Computed values

MgCdS2 (P3m1) | MACE-MPA-0 (machine-learned potential) | energy relative to the P-4m2 phase -0.41 meV atom⁻¹
InAlSb2 (I-42d) | DFT-LDA (remark: doubtful: it includes the strain energy of another functional's geometry) | energy relative to the P-4m2 phase -9.47 meV atom⁻¹
Cd2SSe (P3m1) | SCAN (remark: doubtful: it includes the strain energy of another functional's geometry) | energy relative to the P-4m2 phase 0.99 meV atom⁻¹
BeZnTe2 (Pmc21) | hybrid DFT (HSE06) (remark: doubtful: it includes the strain energy of another functional's geometry) | energy relative to the P-4m2 phase -2.59 meV atom⁻¹
BeZnS2 (Pmn21) | DFT-LDA | energy relative to the P-4m2 phase -6.79 meV atom⁻¹
CuPt-type InGaP2 | OFR2 | energy relative to the P-4m2 phase 11.79 meV atom⁻¹
HfZrO4 (P21/c) | DFT (PBEsol) | energy relative to the P-4m2 phase 29.40 meV atom⁻¹
chalcopyrite AgAlSe2 | DFT (PBEsol) | energy relative to the P-4m2 phase -33.38 meV atom⁻¹
Al2CO (I-42d) | B3LYP (remark: doubtful: it includes the strain energy of another functional's geometry) | energy relative to the P-4m2 phase -0.26 meV atom⁻¹
MgHgS2 (Pmc21) | WC (remark: doubtful: it includes the strain energy of another functional's geometry) | energy relative to the P-4m2 phase -0.87 meV atom⁻¹
MgCdSe2 (Pmc21) | DFT (PBEsol) | energy relative to the P-4m2 phase -1.58 meV atom⁻¹
GaAlP2 (I-42d) | DFT (r2SCAN) | energy relative to the P-4m2 phase -0.61 meV atom⁻¹